Simulation summary

Task: estimate the ωB97M-V without VV10//ωB97X-D3(BJ) result for gaseous AlEt (name: ethylaluminium) (remark: not checked against measurements).
Answer: mean static electronic polarizability 10.8 Å³

Q: What does ωB97M-V without VV10//ωB97X-D3(BJ) give for gaseous InH3(NCMe) (name: (acetonitrile)trihydridoindium) (remark: not checked against measurements)?
A: The mean static electronic polarizability is 10.9 Å³.

Q: What does ωB97M-V without VV10//ωB97X-D3(BJ) give for gaseous SnCl2(NHMe2) (name: dichloro(dimethylamine)tin) (remark: not checked against measurements)?
A: The mean static electronic polarizability is 16.1 Å³.

Q: What does ωB97M-V without VV10//ωB97X-D3(BJ) give for gaseous SnHI2 (name: hydridodiiodotin) (remark: not checked against measurements)?
A: The mean static electronic polarizability is 17.6 Å³.

Task: estimate the ωB97M-V without VV10//ωB97X-D3(BJ) result for gaseous Nb(NMe2)5 (name: pentakis(dimethylamido)niobium) (remark: not checked against measurements).
Answer: mean static electronic polarizability 34.3 Å³

Task: estimate the ωB97M-V without VV10//ωB97X-D3(BJ) result for gaseous Hf(NMe2)(OH)2 (name: (dimethylamido)dihydroxohafnium) (remark: not checked against measurements).
Answer: mean static electronic polarizability 14.5 Å³

Q: What does ωB97M-V without VV10//ωB97X-D3(BJ) give for gaseous ZrCpCl (name: chloro(cyclopentadienyl)zirconium) (remark: not checked against measurements)?
A: The mean static electronic polarizability is 17.8 Å³.

Task: estimate the ωB97M-V without VV10//ωB97X-D3(BJ) result for gaseous TaF5(OMe2) (name: (dimethyl ether)pentafluorotantalum) (remark: not checked against measurements).
Answer: mean static electronic polarizability 10.6 Å³

Q: What does ωB97M-V without VV10//ωB97X-D3(BJ) give for gaseous CuF(OH) (name: fluoro(hydroxo)copper) (remark: not checked against measurements)?
A: The mean static electronic polarizability is 5.18 Å³.

Task: estimate the ωB97M-V without VV10//ωB97X-D3(BJ) result for gaseous HfF4(OMe2) (name: (dimethyl ether)tetrafluorohafnium) (remark: not checked against measurements).
Answer: mean static electronic polarizability 9.85 Å³

Task: estimate the ωB97M-V without VV10//ωB97X-D3(BJ) result for gaseous ScOCl (name: chlorooxoscandium) (remark: not checked against measurements).
Answer: mean static electronic polarizability 6.81 Å³

Q: What does ωB97M-V without VV10//ωB97X-D3(BJ) give for gaseous ReO (name: rhenium monoxide) (remark: not checked against measurements; a ground state's spin is unsure; lacks the spin-orbit correction)?
A: The mean static electronic polarizability is 8.49 Å³.

Task: estimate the ωB97M-V without VV10//ωB97X-D3(BJ) result for gaseous Mo(CO)(N2) (name: carbonyl(dinitrogen)molybdenum) (remark: not checked against measurements; a ground state's spin is unsure).
Answer: mean static electronic polarizability 16.5 Å³

Q: What does ωB97M-V without VV10//ωB97X-D3(BJ) give for gaseous SnH2(OMe)2 (name: dihydridodimethoxotin) (remark: not checked against measurements)?
A: The mean static electronic polarizability is 10.8 Å³.

Task: estimate the ωB97M-V without VV10//ωB97X-D3(BJ) result for gaseous SiMe2(OMe) (name: methoxodimethylsilicon) (remark: not checked against measurements).
Answer: mean static electronic polarizability 11.3 Å³

Q: What does ωB97M-V without VV10//ωB97X-D3(BJ) give for gaseous SiMe3Cl (name: chlorotrimethylsilane) (remark: not checked against measurements)?
A: The mean static electronic polarizability is 11.6 Å³.